Simulation summary

Within DFT (r2SCAN), dangling bond on a silicon atom with two Si and one O nearest neighbors, in the vicinity of the HfO2/Si(001) interface (0.4 Å into the Si from interface 1, the upper (001) face of Si against HfO2, total charge +1, reaction: Si-H → bare Si + H in a nearby bond) (remark: one path at one site in one model; the same calculation in HSE06 missed its lab check) is found to have a transition-state energy relative to the neutral passivated site and a hole at the Si valence-band maximum of 2.63 eV and a final-state total energy relative to the neutral passivated site plus a hole at the Si valence-band top of 1.78 eV. Within r2SCAN+rVV10 on rev-vdW-DF2 geometries, an ordered monolayer of the silanetriol C11H27NO3Si (O-H* + R-Si(OH)3 → O-Si(OH)2R* + H2O, R = 11-aminoundecyl) on hydroxylated α-Al2O3(0001), with 15.3 bridging OH per nm² (3.41 molecules per nm², 2 per cell) (remark: not checked against measurements; the silanes aren't cross-linked) is found to have a reaction energy per molecule relative to the uncoated surface and gas-phase molecules (negative = favorable) of -1.33 eV. Within hybrid DFT (HSE06), the N_{P}-V_{Ga} associate in zinc-blende GaP [F-43m] (charge -2, spin 1/2, about C1 symmetry, nucleus: P with 3 Ga at 2.33 to 2.37 Å, 3.44 Å from the atom with the most spin) (remark: the isotropic part lacks core polarization) is found to have a weakest principal phosphorus-31 hyperfine coupling of 360 MHz, an intermediate-magnitude principal value of the ³¹P hyperfine tensor of 364 MHz and a ³¹P principal hyperfine coupling constant (largest in magnitude) of 629 MHz. Within r2SCAN ΔSCF on r2SCAN+rVV10 geometries, a surface Ga atom (bonded to 4 O, and to N of the adsorbate; 1.0 Å below the adsorbate-free surface's top heavy atom) beside the adsorbed product of the step O-Hf(NMe2)3* + H2O → O-Hf(NMe2)2(OH)* + HNMe2 (earlier: Hf(NMe2)4 binds at O-H and loses NMe2 as HNMe2) on amorphous InGaZnO4 bearing 6.9 OH groups per square nanometer (coverage 0.86 × 10¹⁴ cm⁻²) (remark: its lab check passed, but had no case like this; one small patch, and a learned potential made the glass; the surface is metastable, as it has a lower form; the product may have lower forms) is found to have a binding energy offset of the gallium 2p3/2 photoemission peak from the substrate's own peak of 0.10 eV, a Ga 2p3/2 initial-state shift vs. the substrate line of -0.12 eV and a final-state term of ΔEB(Ga 2p3/2) relative to the substrate peak of 0.22 eV. Within LAK on r2SCAN geometries, a Zn atom (bonded to 5 O at 1.95 to 2.12 Å) in amorphous Ga-Zn mixed oxide with a molar Ga-to-Zn ratio of 1:2 (quenched sample no. 6, free of defects) (remark: such values missed their lab check; a learned potential made the glass) is found to have a ⁶⁷Zn quadrupole coupling constant (C_Q) of -22.5 MHz. Within transition-state theory on HSE06-D3(BJ)//r2SCAN+rVV10 with a ωB97M-V cluster correction, the etch step (*Ge)2(*GeH)GeBr + H2O(g) → (*Ge)2GeBr(OH) + *GeH2 (H2O breaking the Ge-Ge dimer bond) on Ge(100)-(2×1):H with one H per dimer atom (1.28 nm² supercell) (remark: r2SCAN+rVV10 missed its lab check on barriers) is found to have a log10 reaction rate (s⁻¹ per free site, from gas, 1 Torr, 25 °C) of -17.8, a log10 reaction rate (s⁻¹ per free site, from gas, 1 Torr, 250 °C) of -9.1, a log10 reaction rate (s⁻¹ per free site, from gas, 1 Torr, 600 °C) of -4.4, a log10 k (k in s⁻¹, reaction from the adsorbed state, 25 °C) of -11.9 and a log10 k (k in s⁻¹, reaction from the adsorbed state, 250 °C) of -1.9. Within rev-vdW-DF2, SiH3SiH2SiH2 adsorbed on the PF3-precovered Si-terminated Mo3Si(110) surface (3.7 PF3/nm²) (1.35 nm² surface supercell) (remark: this method missed its lab check on clean surfaces) is found to have an energy of formation from SiH4(g) and H2(g) of -1.33 eV. Within DD-PBE0 on HSE06 geometries, the Ru_{i} defect in wurtzite GaN [P6_3mc] (charge +1, spin 1/2, about Cs symmetry, nucleus: Ga with 4 N at 1.83 to 2.08 Å and 1 Ru at 2.28 Å, 2.28 Å from the atom with the most spin) (remark: this charge is never the stable one; the isotropic part lacks core polarization) is found to have an A_iso(⁶⁹Ga) of -39.7 MHz and a ⁶⁹Ga anisotropic hyperfine parameter b (A∥ = a + 2b) of 0.97 MHz. MoHCl4 + SiH4 → MoH2Cl3 + SiH3Cl (gas-phase ligand exchange) was studied in transition-state theory with Eckart tunneling on CCSD(T)//ωB97X-D3(BJ) (ωB97X-V for some structures) (remark: not checked against measurements; its basis overbinds saddles with such heavy atoms, so the barrier is probably too low), where its base-10 logarithm of the limiting high-pressure rate constant k∞ in cm³ molecule⁻¹ s⁻¹ at 100 °C equals -20.2, its base-10 logarithm of the limiting high-pressure rate constant k∞ in cm³ molecule⁻¹ s⁻¹ at 200 °C equals -18.8, its base-10 logarithm of the limiting high-pressure rate constant k∞ in cm³ molecule⁻¹ s⁻¹ at 300 °C equals -17.9 and its base-10 logarithm of the limiting high-pressure rate constant k∞ in cm³ molecule⁻¹ s⁻¹ at 400 °C equals -17.2. The reaction O-H* + InEt3 → O-InEt2* + C2H6 (first ligand exchange) on low-cristobalite SiO2(101) carrying 4.9 single (Q³) SiOH groups per 100 Å² (1.63 nm² surface cell) was studied in HSE06-D3(BJ)//r2SCAN+rVV10, where its calculated electronic gap of the thin slab model with its surface states prior to the reaction step equals 7.75 eV, its highest occupied level of the slab relative to the vacuum level before the reaction equals -9.19 eV, its E_LUMO of the slab vs. vacuum (before the step) equals -1.44 eV, its calculated E_LUMO − E_HOMO of the thin slab in the TS configuration (surface states counted) equals 4.95 eV, its calculated thin-slab band gap including surface states after the reaction and removal of any gaseous product equals 5.26 eV and its vacuum-referenced highest occupied level of the reacted slab once any volatile product has desorbed equals -6.46 eV. Within r2SCAN+rVV10, W(NtBu)2(NMe2)2 adsorbed on bare AlN(10-10) (non-dissociative adsorption, θ = 0.59 nm⁻²) (remark: at best metastable, as a reacted form is lower in r2SCAN+rVV10) is found to have an E_def(surface) of 0.72 eV, an adsorbate distortion energy of 2.72 eV, an interaction energy of the deformed adsorbate and surface of -8.27 eV and a non-local dispersion part of the adsorption energy of -1.13 eV. The Si_{Hf}-Sn_{Hf} associate in monoclinic HfO2 (charge -1, spin 1/2, about C1 symmetry, nucleus: O with 2 Hf at 2.01 to 2.11 Å and 1 Sn at 2.07 Å, 2.07 Å from the atom with the most spin) was studied in r2SCAN on HSE06 geometries (remark: this charge is never the stable one), where its ¹⁷O nuclear quadrupole coupling e²Qq/h equals -1.98 MHz and its N↑ − N↓ in the atom's Voronoi cell equals 0.061 electrons. The reaction Si-O + H2S → Si-SH + H-O of one molecule with one Si-O bond in phosphosilicate glass (PSG) with P:Si = 1:8 (Si32P4O74 model) (a single typical 1.61 Å bond between the attacked Si (bound to 4 O) and the leaving O (bound to 2 Si, bond angle 158°)) was studied in rev-vdW-DF2 on r2SCAN+rVV10 geometries (remark: barely checked against measurements; the glass is a bond-switching model; probably about 0.2 eV too low, to judge by coupled cluster on molecules), where its ΔE‡ (relative to the separated gas molecule and glass) equals 2.22 eV and its activation energy relative to the molecule's lowest-energy state next to the bond equals 2.36 eV. Within HSE06//r2SCAN+rVV10, initially unpassivated silicon (111), 2×2 adatom model with rest atoms, after adsorbing 10.4 bromine atoms per nm² (surface unit cell of 1.53 nm²) (remark: a rebuilt layer, which a real surface needn't reach; r2SCAN+rVV10 missed its lab check on level shifts) is found to have a valence-band maximum (VBM) of the upper half-slab on the absolute vacuum scale of -6.17 eV and a CBM of the slab's upper half vs. vacuum of -4.59 eV. Within r2SCAN+rVV10//rev-vdW-DF2, the reaction Ru(cymene)(chd)* → Ru(cyclo[C(C(CH3)2)CHCHC(CH3)CHCH])(chd)* + H* on Ru(0001) precovered with 7.5 O per nm² (1.59 nm² cell, chd: 1,3-cyclohexadiene, cymene: p-cymene) (remark: the same calculation in rev-vdW-DF2 missed its lab check on clean surfaces' barriers; includes a transfer of charge that depends on the cell, and is probably overstated) is found to have an ETS − EIS, with the adsorbed reactant as initial state of 0.76 eV. Within HSE06 on r2SCAN geometries, an O atom (bonded to 1 Ga and 3 Zn; 3.84 Å from the defect) at an O vacancy holding two H (charge 0; as two H on metals; the missing O was bonded to 4 Zn; nearest metals Zn at 1.8 Å, Zn at 2.1 Å, Zn at 2.4 Å, Zn at 2.8 Å and Ga at 3.4 Å) in a-InGaZnO (In:Ga:Zn = 1:3:6) (remark: such values missed their lab check; a learned potential made the glass) is found to have a nuclear quadrupole coupling constant C_Q of ¹⁷O of 3.12 MHz.